r2SCAN gives the (110) surface plane of CuGeP$_2$ (space group I$\bar{4}$2d) (7.5 Å slab) a density of states within about 0.2 eV of the Fermi level of 0.320 states/eV per atom. PBEsol predicts that FeCo2Ge2 (space group Pmma) has a density of states within about 0.4 eV of the Fermi level of 0.861 states/eV per atom, a spin polarisation near the Fermi level of -29.85 % and a largest spin moment on one atom of 2.276 μB. PBEsol gives Y$_8$RuCu$_2$ (space group C2/m) an elastic Debye temperature of 232.0 K. HSE06 gives Ta11TiAl3C9 (space group Cm) (close pair) (remark: doubtful: it includes the strain energy of another functional's geometry) an interaction energy of the pair (negative for attraction) of 0.347 eV. HSE06 gives a (10$\bar{1}$0) thin film of BaSr$_2$Au$_6$ (approximately 7 Å in thickness, {11-20}-oriented in the parent hexagonal frame, silver in place of the outermost gold) a density of states within about 0.2 eV of the Fermi level of 0.251 states/eV per atom. PBEsol predicts that a zinc-on-silver substitution in Ba$_5$Ag$_2$Sn (space group Fmmm) (sublattice concentration 1/8) has a density of states within about 0.4 eV of the Fermi level of 0.986 states/eV per atom. HSE06 predicts that the (100) surface plane of ordered In$_{0.8}$Ga$_{0.2}$P (space group I$\bar{4}$m2) (4.1 Å slab) has a theoretical smallest direct gap of 2.216 eV. In experiments on bulk In0.8Ga0.2P (alloy, F-43m), the band gap is 1.54 eV (single crystal, 300 K, direct, absorption). LDA predicts that a tellurium-on-phosphorus substitution (site 3 of 7) in Ga$_6$Al$_2$NP$_7$ (space group R3m) (sublattice concentration 1/21) (remark: doubtful: it includes the strain energy of another functional's geometry) has a substitution energy of 1.2 eV. PET-OMat-S (machine-learned potential) gives S substituting for Br (2-fold site) in Rb2NaScBr6 (space group I4/m) (1 in 30) a substitution energy of 2.1 eV. MS1 predicts that a neutral hafnium antisite on the iridium site in HfIr$_3$B$_4$ (space group P6$_3$/m) (32 atoms/cell) has a density of states within about 0.4 eV of the Fermi level of 0.264 states/eV per atom. r²SCAN+D3(BJ) predicts that a sodium-on-calcium substitution (site 2 of 2) in CaBiO$_3$ (space group R3) (doped with 25% sodium) has a net spin moment of the cell of 0.998 μB and a largest spin moment on one atom of 0.170 μB. PBEsol gives CuIn2SbSe2 (space group F222) a reflectance at 589 nm of 36.78 %, a refractive index at 589 nm of 3.674, an extinction coefficient at 589 nm of 1.183, a refractive index at 193 nm of 1.199 and an extinction coefficient at 193 nm of 2.182. r2SCAN gives the (11-20) surface of RbTlI2 (space group R3m) (14.7 Å film) a surface energy of 0.2 J/m2. r2SCAN predicts that a copper-on-zinc substitution in Mg$_2$Cd$_2$ZnS$_5$ (space group Cm) (sublattice concentration 1/5) has a net spin moment of the cell of 1 μB and a largest spin moment on one atom of 0.453 μB. HSE06 predicts that the Ag2 Be1 S4 Sn1 (100) surface (space group I-42m, #121) (10.5 Å film) has a mean distance to the nearest neighbour of 2.282 Å, a distance between the film's outermost nuclei of 10.19 Å and a shortest distance between two atoms of 2.135 Å. r2SCAN gives a (100) film of CaPd2Sn (about 8 Å thick (on the ordered crystal's own axes), with Ge for the outermost Sn) a density of states within about 0.2 eV of the Fermi level of 0.511 states/eV per atom. r2SCAN gives Ti$_{10}$Si$_7$ (space group P$\bar{3}$1m) a lattice constant a of 7.556 Å and a lattice constant c of 5.214 Å. r2SCAN gives Ni$_6$Co$_8$AlRu (space group I4/mmm) a density of states within about 0.4 eV of the Fermi level of 0.936 states/eV per atom, a spin polarisation near the Fermi level of -62.72 % and a largest spin moment on one atom of 1.892 μB. HISS predicts that ZrRu$_2$Si$_2$ (space group I4/mmm) has a theoretical band gap of 0.0 eV. HSE06 gives TaV4Ga3 (space group Immm) a density of states within about 0.2 eV of the Fermi level of 0.389 states/eV per atom. r²SCAN+rVV10 gives the (110) surface plane of NiB (nickel monoboride) (space group I4$_1$/amd) (5.2 Å slab) a surface energy of 2.0 J/m2. HSE06 gives a neutral Ir vacancy (site 2 of 3) in Ti6WIr5 (space group Cmmm) (36-atom cell) a density of states within about 0.4 eV of the Fermi level of 0.445 states/eV per atom. SevenNet-0 (machine-learned potential) gives the (010) surface plane of La$_2$CoPtGe$_4$ (space group Amm2) (4.3 Å slab) a surface energy of 0.9 J/m2. r²SCAN+SOC gives Zn$_2$Pt$_{19}$Ag$_{15}$ (space group Cm) (middle dopant–dopant configuration) (remark: doubtful: it includes the strain energy of another functional's geometry) an interaction energy of the pair (negative for attraction) of -0.135 eV.